DFT results

Ca-Si co-doped wurtzite AlN with 8.33% Ca and 8.33% Si on the cation sites, (0001)-oriented film at +3% epitaxial strain, biaxial, one Al40Ca4Si4N48 special quasirandom structure, uniform switching through the hexagonal layered (h-BN-type) phase by DFT-PBEsol (remark: the same calculation in r2SCAN+rVV10 missed its lab check; real films switch at far lower fields) -> E_c,int from the path's maximum slope, forward direction 23.5 MV/cm, theoretical intrinsic coercivity from the steepest slope of the polarization-reversal path, backward 23.7 MV/cm
H interstitial in amorphous Ga2O3, S5 (180-atom structural model) by DD-PBE0 + transition-state theory with r2SCAN prefactors (remark: a learned potential made the glass; the activation energy is too high, to judge by measurements; the highest saddle's energy is only estimated) -> log10 of the defect diffusion coefficient in cm²/s for charge state +1 at 100 °C -20.2, log10 of the defect diffusion coefficient in cm²/s for charge state +1 at 200 °C -16.2, log10 of the defect diffusion coefficient in cm²/s for charge state +1 at 300 °C -13.6, log10 of the defect diffusion coefficient in cm²/s for charge state +1 at 400 °C -11.8
antiperovskite Sc3InC [Pm-3m], r2SCAN structure by LAK (remark: its Fermi surface is small, so slight doping could change this greatly) -> ρλ at constant λ 184 ×10⁻¹⁶ Ω m²
Cu(111) (clean surface), surface Cu atom (bonded to 9 Cu, and to C of the adsorbate; 0.1 Å above the adsorbate-free surface's top heavy atom; one of 2 alike) beside intact adsorbed W(CO)6, surface concentration Γ = 1.14 nm⁻² by PBEsol ΔSCF on r2SCAN+rVV10 geometries (remark: its lab check passed, but had no case like this; at best metastable, as a reacted form is lower) -> Cu 2p3/2 core-level binding energy (CLBE, Fermi-level reference, aligned to one measured peak) 933.38 eV, XPS chemical shift of Cu 2p3/2 from the substrate component 0.57 eV
solid Zn(tmeda)(OAc)2, molecular crystal, sp. gr. C2/c, Z(primitive) = 2 by r2SCAN-D4//rev-vdW-DF2 (remark: the same calculation in rev-vdW-DF2 missed its lab check on differences between like compounds; the molecule's bonding changes as it leaves the crystal) -> sublimation energy at 0 K without ZPE 127.2 kJ/mol, enthalpy of sublimation at 298 K, estimated as the static sublimation energy minus 2RT 122.3 kJ/mol, dispersion component (D4) of the static energy of sublimation 63.9 kJ/mol
reaction [Co(H2O)6]²⁺ + C3H3NS ⇌ [Co(C3H3NS)(H2O)5]²⁺ + H2O in aqueous solution, ligand, in any protonation state: thiazole by LC-ωPBE-D3(BJ)/SMD//B3LYP-D4 with no outer waters (remark: the same calculation in ωB97M-V/SMD missed its lab check; the method's mean absolute error on like measurements is 8.8 log units) -> log₁₀ K_bind (25 °C) 2.5
Si-C bond breaking by HF2⁻ in the water-solvated Si(CH3)3-CH3 cluster model of a low-permittivity organosilicate, direct mechanism with no adduct intermediate, 3 additional explicit waters, etchant concentration 1 mol/L by r2SCAN-D4/SMD//B3LYP-D4 (remark: this method missed its lab check; the change with temperature is unreliable; B3LYP-D4 and ωB97M-V disagree, so the saddle may be misplaced) -> log10 of the per-bond transition state theory rate in s⁻¹ at 80 °C in 1 M etchant -13.3
reaction Al(CH3)3* → Al(CH3)2* + CH3* on Al/Ni-terminated NiAl(110) precovered with 0.6 iPr-amd per nm², 1.64 nm² cell, iPr-amd: N,N'-diisopropylacetamidinate by harmonic transition-state theory on optB88-vdW//rev-vdW-DF2 (remark: the same calculation in rev-vdW-DF2 missed its lab check on clean surfaces' barriers; may be too fast, as any rise to the separated fragments isn't counted) -> log₁₀ of the forward rate constant k_f (s⁻¹) at 200 °C 10.7, log₁₀ of the forward rate constant k_f (s⁻¹) at 300 °C 11.1, log₁₀ of the forward rate constant k_f (s⁻¹) at 400 °C 11.3, decadic logarithm of the reactive sticking coefficient at 300 °C in the absence of blocking by the layer 0.0
freestanding (100)-oriented antipolar Pbca HfO2 thin film with a thickness of 6 cation layers, HCl adsorbed on both surfaces at 1 per 26 Å² each, indexed to lattice parameters 10.0, 5.2 and 5.0 Å by r2SCAN+rVV10 (remark: not checked against measurements) -> vertical distance from cation layer 1 to cation layer 2, counted from the surface and averaged over the upper and lower faces 2.291 angstrom, vertical distance from cation layer 2 to cation layer 3, counted from the surface and averaged over the upper and lower faces 2.689 angstrom, vertical distance from cation layer 3 to cation layer 4, counted from the surface and averaged over the upper and lower faces 2.297 angstrom
Si-substituted ZrO2 with the tetragonal P42/nmc structure and an Si cation fraction of 6.25%, ε_xx = ε_yy = -3% referred to the polar phase's (001) plane, this phase's own lowest-energy orientation, one SQS realization, Zr30Si2O64 by r2SCAN+rVV10 (remark: the tetragonal cell is distorted, and is tetragonal only on average) -> cell volume normalized per cation site 33.17 Å3, (σ_xx + σ_yy)/2 with z along the plane normal, tensile positive -5.5 GPa
non-crystalline Al2O3 with 7.2 surface OH groups per square nanometer, reaction O-[C3H9Si]* + Ru(EtCp)2 → O-Ru(EtCp)* + [C3H9Si]EtCp (Ru(EtCp)2 = bis(ethylcyclopentadienyl)ruthenium) at a full inhibitor layer of (dimethylamino)trimethylsilane (bound by SiMe3(NMe2) + H* → SiC3H9* + C2H7N; 2.7 per nm²), supercell area 1.11 nm², p_gas = 10 Pa by transition-state theory on HSE06-D3(BJ)//r2SCAN+rVV10 (remark: not checked against measurements; a higher saddle may lie on the way; from a constrained structure, not a true saddle; one patch of a glass that a learned potential made; the slab has a lower form; with estimated vibrations) -> base-10 logarithm of the per-site net rate in s⁻¹ at 150 °C, assuming no competing reactions -46.9, base-10 logarithm of the per-site net rate in s⁻¹ at 250 °C, assuming no competing reactions -38.4, base-10 logarithm of the per-site net rate in s⁻¹ at 350 °C, assuming no competing reactions -32.6
ordered Hf0.5Zr0.5O2 [Pc, #7], substitutional N on the O site, polar orthorhombic phase, Hf and Zr in alternate (001) planes, charge +2, spin 1/2, on the O site with 2 Hf and 1 Zr at a mean 2.11 Å, about C1 symmetry, nucleus: Zr with 6 O at 2.05 to 2.23 Å and 1 N at 2.22 Å, 2.22 Å from the atom with the most spin by r2SCAN on HSE06 geometries (remark: the isotropic part is numerically unsure by about 3 MHz; the isotropic part lacks core polarization; in a test radical the isotropic part was over 25% off the all-electron value) -> a_iso(⁹¹Zr) 7.77 MHz
loss of one O atom from adsorbed MoO(CH2CHCH2) to the Mo(110) surface, leaving Mo(CH2CHCH2)* and O* by optB88-vdW//rev-vdW-DF2 (remark: the same calculation in rev-vdW-DF2 missed its lab check) -> activation barrier relative to the adsorbed reactant 0.84 eV
OH⁻-mediated Ga–P bond scission in the GaP model cluster Ga(OH)2(H2O)-PH2 in water, no further explicit waters, etchant at 1 mol/L, an alternative to the lowest path found, hydrolysis by ωB97M-V/C-PCM//B3LYP-D4 (remark: this method missed its lab check; the metal has fewer neighbors than in many solids, so may react far more easily than its film; the metal may hold too few waters; with so few waters the separated reactants lie too high, so the etchant seems too reactive; ωB97M-V's barriers on metals are below measured ones) -> ΔG‡ at 25 °C (maximum rise in G from the reactants or any prior minimum) 140.9 kJ/mol
interstitial F in amorphous In-Zn oxide (In:Zn = 1:1), at a site where it rests at charge -1 as a fluoride ion, with F bonded to Zn at 2.07 Å, In at 2.27 Å, Zn at 2.50 Å, Fermi level at the conduction band minimum, against ½F2 by HISS (remark: a learned potential made the glass; not checked against measurements; one site in one model) -> formation energy of the defect in the -1 charge state -3.51 eV
IGZO [P2/m, #10], Zn vacancy defect adjacent to substitutional Si on the Ga site, Ga and Zn ordered in rows, charge -1, atom: O with 2 Ga at 1.83 to 1.96 Å and 1 Zn at 1.91 Å, 2.1 Å from the defect by HSE06 ΔSCF on r2SCAN geometries (remark: such values missed their lab check) -> O 1s XPS chemical shift vs. the equivalent site in the defect-free crystal -1.13 eV, O 1s binding energy minus its site-averaged value in the defect-free lattice -1.06 eV
rhombohedral lanthanum aluminum oxide, migration of the Cu interstitial, path: the lowest for long-range travel, charge +2 by DFT-r2SCAN (remark: not checked against measurements) -> migration energy barrier 2.15 eV
gas-phase ion-pair formation e⁻ + SnCl3(dmae) → SnCl3⁻ + dmae⁺ (rearranged) + e⁻, dmae: 2-dimethylaminoethoxo by PBE0-D3(BJ)//ωB97X-D3(BJ) (remark: not checked against measurements) -> minimum energy thermochemically required for the reaction at 0 K 4.49 eV
gaseous AlH3(OH2), name: aquatrihydridoaluminium by r2SCAN-D4//ωB97X-D3(BJ) (remark: not checked against measurements) -> first vertical ionization energy 9.85 eV, adiabatic ionisation energy 8.81 eV
amorphous In-Ga-Zn-O (In:Ga:Zn = 2:1:2), In atom (bonded to 6 O; 3.03 Å from the defect) at interstitial H (charge -1; as H on metal; nearest metals Zn at 1.6 Å, Ga at 1.8 Å, In at 3.0 Å, Zn at 3.5 Å and In at 3.5 Å) by DFT-r2SCAN (remark: not checked against measurements; a learned potential made the glass; usually not the lowest form at this charge; includes a lasting rearrangement of the glass; without the cell's charged background, about 0.2 eV higher per unit of positive charge; with the core hole its sign may differ) -> initial-state In 1s core-level shift (CLS) from the mean In binding energy in the defect-free film -0.13 eV, initial-state In 1s core-level shift (CLS) from the same atom's binding energy in the pristine structure 0.07 eV
Bi-substituted InP (F-43m, 1.56% Bi occupancy on the P site, 3.1×10²⁰ cm⁻³), periodic dopant array, charge state q = 0, cell fixed to the undoped r2SCAN+rVV10 lattice, no SOC by DFT-r2SCAN (remark: not checked against measurements) -> doped-to-undoped conduction band velocity ratio at the filling level for one electron per dopant, corrected for supercell band folding 1.01, spectral weight retained by the unfolded CB at the energy that one electron per dopant would fill it to 98 %, proportion of conduction-band wavefunction weight on Bi sites at E_F assuming one electron per dopant 0.3 %, wavefunction weight of the undoped conduction band on the replaced atom, at the nominal Fermi level for one electron per impurity atom 0.6 %
antiparallel 2L HfS2 at the AbC AcB → AbC BaC sliding midpoint, 8 GPa pressure applied perpendicular to the layers, first letter is the lowest site, anion sites in capitals by DFT (LDA) (remark: not checked against measurements) -> total energy (enthalpy) minus that of the AbC AcB stacking 50.96 meV per unit cell, interlayer distance between facing atomic planes 2.488 angstrom
free pair of neutral barium and bismuth atoms, CM-frame energies, classical scattering off the repulsive wall of the lowest electronic state found by scalar-relativistic r2SCAN (remark: not checked against measurements) -> σ_m at 100 eV 6.76 Å², σ_m at 300 eV 4.25 Å², σ_m at 1000 eV 2.41 Å², σ_m at 3000 eV 1.34 Å²
K single atom + 21.8° 5/7 tilt GB (B-B bonds) in free-standing h-BN monolayer, transition-state structure for through-plane migration across the sheet by r2SCAN+rVV10 -> z coordinate relative to the sheet's mid-plane 0.10 angstrom, Bader charge on the K atom 0.74 e, Hirshfeld atomic spin moment, K 0.07 μB, N↑ − N↓ 1 μB, shortest K–N distance d_min 2.19 angstrom, shortest K–B distance d_min 2.23 angstrom
NH3* + I* → NH2* + HI* on Si-terminated CoSi2(111) by r2SCAN+rVV10//rev-vdW-DF2 (remark: not checked against measurements) -> reaction energy for separately adsorbed reactants and products 1.28 eV
initially bare bixbyite In2O3(111) surface after replacement of 6.8 O/nm² with Br (2 Br per O replaced), surface area of 1.78 nm² per cell by r2SCAN+rVV10 (remark: a rebuilt layer, which a real surface needn't reach) -> mean Bader charge of lifted surface In bonded to 5 Br from the added atoms, before modification 1.92 e, Bader charge after modification (mean), lifted surface In bonded to 5 added Br 1.48 e
reaction Ru(CH3C(O)CC(CH3)O)(acac)* → Ru(acac)* + CH3C(O)CC(CH3)O* on Al-terminated RuAl(100), acac: acetylacetonate by harmonic transition-state theory on RPBE//rev-vdW-DF2 (remark: the barrier may be far too high, as the path may not begin at the reactant's lowest pose) -> log₁₀ of the forward rate constant k_f (s⁻¹) at 200 °C -7.5, log₁₀ of the forward rate constant k_f (s⁻¹) at 300 °C -3.6, log₁₀ of the forward rate constant k_f (s⁻¹) at 400 °C -0.9, 300 °C reverse rate constant per site at unit coverages, log10(k/s⁻¹) -5.0
theta-CuGa2 by DFT-PBEsol (remark: not checked against measurements) -> electron-phonon coupling constant λ 0.367, λ_tr along the a axis 0.397, c-axis transport electron–phonon coupling constant 0.338, logarithmic average phonon frequency ω_log 13.5 meV
intermetallic LiRuGa2 [Fm-3m, #225], r2SCAN-optimized geometry by HSE06 + Boltzmann transport with a constant mean free path (remark: the same calculation in r2SCAN missed its lab check; the mean Hall coefficient's sign depends on the scattering that is assumed) -> ordinary R_H (295 K, B → 0) -0.446 ×10⁻¹⁰ m³/C
vanadium trialuminide [I4/mmm, #139], Al-V divacancy, Al3Ti-type structure by DFT-PBEsol (remark: not checked against measurements; uses lower magnetic states in which it wasn't relaxed) -> complex binding energy (energy cost of separating the pair) for Al vacancy and V vacancy 0.22 eV
free pair of neutral antimony and lead atoms, lowest electronic state found, interaction energy divided by the bare nuclear Coulomb repulsion by scalar-relativistic r2SCAN (remark: not checked against measurements) -> screening function of the repulsive pair potential at 0.4 Å 0.0597, screening function of the repulsive pair potential at 0.45 Å 0.0472, screening function of the repulsive pair potential at 0.5 Å 0.0382, screening function of the repulsive pair potential at 0.6 Å 0.0259, screening function of the repulsive pair potential at 0.7 Å 0.0176, screening function of the repulsive pair potential at 0.8 Å 0.0122
KTaO3 perovskite, (001)-oriented film under -1% biaxial strain, space group P4mm, pseudocubic axes with a ≤ b, single domain, 0 K, constant strain by r2SCAN+rVV10 with PBEsol's Born charges and ε∞ (remark: this method missed its lab check; functionals disagree on how polar it is; seems to include a switch that may be irreversible; the cell is polar, so this may be a frozen ferroelectric's response; the soft mode is very sensitive to the pseudopotentials) -> out-of-plane ε_r between E = −1 and +1 MV/cm 213, induced polarization along the film normal at E = 1 MV/cm (stiffer bias polarity) 7.01 μC/cm², volumetric energy storage density (ESD) at 1 MV/cm across the film thickness in the stiffer bias polarity 2.88 J/cm³